First-principles data

formula; symmetry; case; method; remark; result
otherwise clean Ge(001) surface in its 2×1 reconstruction under −1.5% in-plane strain; -; reaction H* + H* → H2(g) (recombinative desorption) at the two atoms of one dimer (Ge-H and Ge-H), 2.48 nm² surface cell; HSE06-D3(BJ)//r2SCAN+rVV10; "r2SCAN+rVV10 missed its lab check on barriers; a higher saddle may lie on the way; other bonds change too; the surface rearranged as it relaxed"; "reaction barrier 1.98 eV; reverse reaction barrier relative to the adsorbed product state 0.89 eV"
GaAs(110) with OH on every surface Ga and H on every surface As, one per atom; -; reaction O-H* + HfCl4 → O-HfCl3* + HCl (first ligand exchange), 1.35 nm² surface cell; HSE06-D3(BJ)//r2SCAN+rVV10; not checked against measurements; "precursor-state adsorption energy before reaction (negative = bound) -1.86 eV; ΔE_rxn from the separated reactants to the separated products -1.09 eV; energy of reaction from isolated reactants to adsorbed products, before any product desorbs -1.29 eV; energy required to desorb the gaseous product 0.20 eV"
ligand redistribution MoO2Cl2(g) + Zn(C2H5)2(g) → MoO2(C2H5)Cl(g) + Zn(C2H5)Cl(g); -; -; transition-state theory with Eckart tunneling on PBE0-D3(BJ)//ωB97X-D3(BJ); not checked against measurements; "base-10 logarithm of the limiting high-pressure rate constant k∞ in cm³ molecule⁻¹ s⁻¹ at 100 °C -16.4; base-10 logarithm of the limiting high-pressure rate constant k∞ in cm³ molecule⁻¹ s⁻¹ at 200 °C -16.3; base-10 logarithm of the limiting high-pressure rate constant k∞ in cm³ molecule⁻¹ s⁻¹ at 300 °C -16.2; base-10 logarithm of the limiting high-pressure rate constant k∞ in cm³ molecule⁻¹ s⁻¹ at 400 °C -16.1"
CH2CCH* → CH2CC* + H* on the N-terminated ε-TaN(10-11) surface; -; -; rev-vdW-DF2; this method missed its lab check; ETS − EIS, with the adsorbed reactant as initial state 1.07 eV
dissociative ionization of gaseous GeCl2Br2 into GeClBr2 + Cl⁺ + 2 e⁻ by electron impact; -; -; PBE0-D3(BJ)//ωB97X-D3(BJ); not checked against measurements; thermochemical threshold at 0 K 16.59 eV
gaseous W(vinyl)Cl5; -; name: pentachloro(vinyl)tungsten; ωB97M-V//ωB97X-D3(BJ); not checked against measurements; "vertical IP 10.08 eV; IP_ad (cation rearranges during geometry optimization) 7.25 eV; E(neutral) − E(anion) with both at the neutral equilibrium geometry 3.77 eV"
gas-phase dissociative ionization e⁻ + nPrOH → CH2CH2OH + CH3⁺ + 2 e⁻; -; parent molecule: 1-propanol; CCSD(T)//ωB97X-D3(BJ); -; thermochemical threshold at 0 K 13.59 eV
non-crystalline Ga2O3; -; Ga atom (bonded to 4 O at 1.85 to 1.88 Å) (the lower in coupling of 2 such), quenched sample no. 4, free of defects; HSE06 on r2SCAN geometries; "such values missed their lab check; a learned potential made the glass"; ⁷¹Ga C_Q 21.1 MHz
polar orthorhombic (Pca21) HfO2; -; (001) film at +1% biaxial strain, single domain, axis 1 the long one and 3 along the polarization as counted from fluorite; DFT-PBEsol; not checked against measurements; "elastic stiffness C44 90 GPa; elastic stiffness C55 85 GPa; elastic stiffness C66 124 GPa"
AlNi; Pm-3m; isolated 0.61 nm thick (110) slab, 3 atomic planes, ordered array of 8.6 F adatoms per nm² on the upper surface, at 300 K, current flow in the [1-10] direction; RPBE on rescaled r2SCAN geometries; not checked against measurements; "ballistic conductance per unit width 6.94 G₀/nm; conductance per unit cross-section in the ballistic limit 0.870 ×10¹⁵ S/m²; ballistic conductance per area normalized to the bulk value 0.872; CRTA conductivity divided by the bulk value at identical τ 0.701; ballistic conductance relative to the clean film along the same crystal direction 0.988"
gaseous TiCpBr3⁻; -; doublet, anion of: tribromo(cyclopentadienyl)titanium; ωB97X-D3(BJ); -; "charge on the Ti atom from Hirshfeld population analysis (HPA) 0.22 e; Hirshfeld partial charge on the cyclopentadienyl (Cp) ligand -0.20 e; min. signed Hirshfeld charge on one Br atom -0.35 e; most positive stockholder (Hirshfeld) charge of any Br atom -0.33 e; Hirshfeld spin population on the Ti atom 0.86; Hirshfeld spin density on the cyclopentadienyl ligand 0.04"
α-quartz SiO2(0001) with 9.7 geminal silanols per nm²; -; "C atom (in C12H33N4Zr; bonded to 3 H and N; one of 4 alike) of reacted Zr(NEtMe)4 (turned into C12H33N4Zr (with H from the slab, on O)), coverage 0.70 per nm²"; HSE06 ΔSCF on r2SCAN+rVV10 geometries; "its lab check passed, but had no case like this; other products may be lower"; carbon 1s ionisation energy referred to the adsorbate-free surface's vacuum level after calibration against a single measured line 290.69 eV
an isolated pair of neutral Be and Tl atoms; -; lowest electronic state found, spin-unrestricted; scalar-relativistic CCSD(T); unlike r2SCAN's; net number of unpaired electrons at 1.8 Å 1
amorphous Si3N4 with 4.3 NH2 and 4.3 NH per nm²; -; "reaction N-H* + HfCl4 → N-HfCl3* + HCl at a full inhibitor layer of butanoic acid (bound by nPrCOOH + NH2* → C4H7O2* + NH3; 4.3 per nm²), less one molecule per cell,, 1.16 nm² cell"; r2SCAN+rVV10; "one patch of a glass that a learned potential made; the slab has a lower form"; "reacting Hf-N distance at the transition state 2.10 Å; TS N···H distance, shorter reacting contact 1.36 Å; transition-state N-H distance of the reacting pairs, longer of the two 4.92 Å; reacting Hf-Cl distance at the transition state 3.59 Å; reacting H-Cl distance at the transition state 1.55 Å"
ZnSe; F-43m; Cu on Zn's site at the coherent twin boundary on (111), a rotation twin, charge -1; DFT-r2SCAN; not checked against measurements; "dopant segregation energy at the site closest to the fault plane, taken from the side of the polar fault with the lower dopant energy, negative values meaning segregation is favored 0.010 eV; minimum segregation energy over sites near the planar fault, for the side of the polar fault on which the defect has the lower energy, negative if bound to the fault 0.000 eV"
amorphous indium gallium oxide with an atomic In:Ga ratio of 1:1; -; "O atom (bonded to 1 In and 2 Ga; 3.48 Å from the defect) at an O vacancy (charge 0; the missing O was bonded to 1 In and 2 Ga; nearest metals Ga at 1.7 Å, Ga at 1.7 Å, In at 2.5 Å, In at 2.9 Å and Ga at 3.2 Å)"; DFT-r2SCAN; "such values missed their lab check; a learned potential made the glass"; "¹⁷O C_Q 3.92 MHz; asymmetry ηQ of the quadrupole coupling tensor 0.34"
amorphous InGaZnO4; -; "Zn atom (bonded to 4 O; 2.11 Å from the defect) at an O vacancy (charge +2; the missing O was bonded to 1 In, 1 Ga and 2 Zn; nearest metals Ga at 2.0 Å, Zn at 2.1 Å, Zn at 2.2 Å, In at 2.4 Å and Ga at 3.5 Å)"; DFT-r2SCAN; "such values missed their lab check; a learned potential made the glass"; "⁶⁷Zn C_Q 23.8 MHz; asymmetry ηQ of the quadrupole coupling tensor 0.65"
gaseous Sb(NH2)3; -; name: triamidoantimony; binary-encounter-Bethe (BEB) theory on Hartree-Fock orbitals with an ωB97M-V threshold; not checked against measurements; "maximum total electron-impact ionization cross section 11.9 Å²; electron ionization (EI) cross-section peak energy 72 eV"
reaction MoH2Cp2* + O* → MoH2(cyclo[CCHCHCHCH])(Cp)* + OH* on Mo(110); -; -; harmonic transition-state theory on optB88-vdW//rev-vdW-DF2; the same calculation in rev-vdW-DF2 missed its lab check on barriers; log10 of the reverse rate coefficient in s⁻¹ per surface site at 300 °C, for unit coverages of the reacting species 1.6
Ca-Ti co-doped wurtzite AlN with 8.33% Ca and 8.33% Ti on the cation sites; -; (0001) film, 0% biaxial strain, one Al40Ca4Ti4N48 SQS; r2SCAN+rVV10; the same calculation in HSE06 missed its lab check; calculated band-gap energy (counting any defect levels) 1.99 eV
scandium-doped wurtzite GaN (33.3% of cation sites); -; (0001) film, -1% biaxial strain, one Ga32Sc16N48 SQS; DFT (LDA); not checked against measurements; "static dielectric constant perpendicular to c at fixed strain 10.78; c-axis static dielectric constant, strain-clamped 12.88"
perovskite-type AgNbO3; -; unstressed P21/c cell, pseudocubic setting a ≤ b ≤ c, monodomain, constant strain, 0 K; r2SCAN+rVV10 with PBEsol's Born charges and ε∞; this method missed its lab check; "smallest principal static dielectric constant εs,min 36.9; median eigenvalue of the static permittivity tensor εs 67.0; largest eigenvalue of the static dielectric tensor 98.4"
amorphous silicon nitride with 20 at.% incorporated H (SiN:H, simulated as Si44N62H26); -; one H2O molecule, at the transition state in the bottleneck of one simulation cell, within a ring of 9 Si and 9 N, centered 1.4 Å from the nearest atom of the unperturbed glass, shortest contact H···N 1.49 Å; r2SCAN+rVV10; "the glass is a bond-switching model; for the intact gas, which may also react with the glass"; "highest harmonic frequency of the guest (host atoms fixed) 3670 1/cm; 2nd highest harmonic frequency from the guest-only partial Hessian 2990 1/cm; 3rd highest guest harmonic frequency in the frozen-host approximation 1660 1/cm; guest harm. vib. freq. (4th highest, glass fixed) 940 1/cm; guest harm. vib. freq. (5th highest, glass fixed) 690 1/cm; guest harm. vib. freq. (6th highest, glass fixed) 500 1/cm"
carbon-doped oxide (SiCOH) with one CH3 per Si (amorphous Si22C22O33H66 model); -; reaction Si-O + NH3 → Si-NH2 + H-O of one molecule with one Si-O bond, for the bond with the lowest-lying transition state identified; PBE0-D3(BJ) on r2SCAN+rVV10 geometries; "barely checked against measurements; the glass is a bond-switching model; probably about 0.2 eV too low, to judge by coupled cluster on molecules"; ΔE‡ relative to the molecule's lowest minimum beside the bond 1.14 eV
substitutional Hf on an Ga site with added H near the amorphous Al2O3/amorphous InGa3Zn2O8 interface; -; distance from interface 1 into the amorphous InGa3Zn2O8: 2.2 Å; DFT-r2SCAN; "one site in one model; not checked against measurements"; defect passivation energy, H2 molecule reference, mid-gap Fermi level of amorphous InGa3Zn2O8 (negative = energy released) -1.46 eV
water-mediated B–F bond cleavage in aqueous [B(OH)2F–F]⁻; -; 3 further explicit waters, in pure water, dissociative path; LC-ωPBE-D3(BJ)/SMD//B3LYP-D4; "this method missed its lab check; the change with temperature is unreliable"; "per-bond log10 TST rate (rate in s⁻¹) in water alone at T = 80 °C 2.1; per-bond log10 TST rate (rate in s⁻¹) in water alone at T = 160 °C 2.6"
clean TiN(100); -; "reaction Mo(NtBu)2(NMe2)2 → Mo(NtBu)2(NMe2)* + NMe2* (Mo(NtBu)2(NMe2)2 = bis(tert-butylimido)bis(dimethylamido)molybdenum) at a full inhibitor layer of butylphosphonic acid (bound by BuPO3H2 → PC4H10O3* + ½ H2; 5.6 per nm²), in-plane cell area 1.78 nm², pressure of the gas 10 Pa"; transition-state theory on rev-vdW-DF2//r2SCAN+rVV10; "not checked against measurements; a surface atom is drawn up, over an unknown barrier; from a constrained structure, not a true saddle; its electronic state is in doubt; the final products' energy is unknown; the inhibitors move aside, over an unknown barrier; with estimated vibrations"; "log10 of the net turnover frequency in s⁻¹ at 150 °C, neglecting competing reactions -117.0; log10 of the net turnover frequency in s⁻¹ at 250 °C, neglecting competing reactions -96.0; log10 of the net turnover frequency in s⁻¹ at 350 °C, neglecting competing reactions -81.8"
c-Si; -; (Sb_{Si} + Cl_{i}) complex, spin state with total moment 1 μB for defect charge +1 and 0 μB for defect charge 0, metastable form of the defect at charge 0; HISS; "one charge is never the lowest (negative U); the pair isn't bound at some charges; one vibration describes it poorly; such values missed their lab check"; "Huang–Rhys factor on the q = +1 potential energy surface, starting from the q = 0 structure 21; accepting-mode phonon energy ħΩ for charge state +1, along the +1/0 configuration coordinate 14 meV; Huang–Rhys factor on the q = 0 potential energy surface, starting from the q = +1 structure 19; accepting-mode phonon energy ħΩ for charge state 0, along the +1/0 configuration coordinate 15 meV; free-to-bound emission linewidth at 0 K (electron capture in charge state +1) 0.04 eV; emission linewidth at 0 K for hole capture by the 0 charge state 0.08 eV"
HfCl4 adsorbed on a free monolayer of MoS2; -; coverage 0.72 per nm², intact; RPA@PBEsol//r2SCAN+rVV10; not checked against measurements; binding energy to the surface (negative if bound) -0.40 eV
4H-SiC; -; Au_{i} defect, spin state with total moment 0 μB for defect charge +1 and 1 μB for defect charge 0, metastable form of the defect at charge +1; DFT-r2SCAN; "one charge is never the lowest (negative U); such energies were too low in their lab check"; "vertical emission energy for recombination of a conduction band electron with the defect in charge state +1 0.40 eV; vertical excitation energy from the defect level to the CBM, initial charge state 0 1.71 eV; Eem for hole capture at q = 0 (vertical, if radiative) 0.90 eV; E_opt (vertical), hole photoionization to the valence band from charge +1 2.21 eV"
W(110) (clean surface); -; reaction Ru(PhEt)(Et-chd) → Ru(PhEt)* + Et-chd* (Ru(PhEt)(Et-chd) = (1-ethyl-1,4-cyclohexadiene)(ethylbenzene)ruthenium), 1.13 nm² supercell; optB88-vdW//r2SCAN+rVV10; "r2SCAN+rVV10 missed its lab check on barriers; from a constrained structure, not a true saddle"; ETS relative to the separated reactants -3.97 eV
CH3CHCH2/CoSi(100) adsorption system (Co/Si-terminated, precovered with 15.4 Si atoms nm⁻²); -; surface cell area 1.17 nm²; RPBE//rev-vdW-DF2; "the same calculation in rev-vdW-DF2 missed its lab check on clean surfaces; the surface itself rearranges"; "ΔE_ads (negative for stable adsorption) -0.95 eV; coverage-induced change in adsorption energy from the clean surface (positive if weaker) -0.47 eV"